{"compound": "tetragonal Zn2CdAs2", "space_group": "I41/acd, #142", "method": "r2SCAN+rVV10", "formation energy per atom [eV per atom]": -0.18}
{"compound": "wurtzite BeSe", "space_group": "P63mc, #186", "method": "DFT (r2SCAN)", "formation energy per atom [eV per atom]": -0.93}
{"compound": "LaTaO4", "space_group": "P21/c", "method": "DFT (r2SCAN)", "formation energy per atom [eV per atom]": -3.52}
{"compound": "trigonal Be2Li4P2Se", "space_group": "P-3m1, #164", "method": "HSE06+D3", "formation energy per atom [eV per atom]": -0.88}
{"compound": "trigonal Ge3Se2S", "space_group": "P-3m1, #164", "method": "r2SCAN+rVV10", "formation energy per atom [eV per atom]": -0.24}
{"compound": "trigonal VCuSr3N3", "space_group": "P-3, #147", "method": "hybrid DFT (HSE06)", "formation energy per atom [eV per atom]": -0.77}
{"compound": "trigonal ordered In0.5Ga0.5Al4BiSb4", "space_group": "P3m1, #156", "method": "r2SCANh", "formation energy per atom [eV per atom]": -0.24}
{"compound": "VO2", "space_group": "Pbca", "method": "r2SCAN+U", "formation energy per atom [eV per atom]": -2.46, "observed": "VO2 (distorted TiO2 type, P21/c): formation enthalpy = -718 kJ/mol, or -2.48 eV/atom"}
{"compound": "orthorhombic BeTi2B3", "space_group": "Imm2, #44", "method": "DFT (r2SCAN)", "formation energy per atom [eV per atom]": -0.85}
{"compound": "9R-MnBaO3", "method": "r2SCAN+U", "formation energy per atom [eV per atom]": -2.54}
{"compound": "cubic ZrLaN2", "space_group": "Fd-3m, #227", "method": "DFT (r2SCAN)", "formation energy per atom [eV per atom]": -1.74}
{"compound": "triclinic Hf2ON2", "space_group": "P1, #1", "method": "r2SCAN+rVV10", "formation energy per atom [eV per atom]": -2.53}